Simulation summary

Mg2O3V (Cm), transition: Néel / HSE06 fit to orders / paramagnetic Curie temperature θp by energy-mapping analysis with HSE06 -1021 K
AlCoFe2In3O10 (R3m), transition: Néel / HSE06 fit to orders / paramagnetic Curie temperature θp by energy-mapping analysis with HSE06 -929 K
MoF3 (Cmcm), transition: Néel / HSE06 fit to orders / paramagnetic Curie temperature θp by energy-mapping analysis with HSE06 -164 K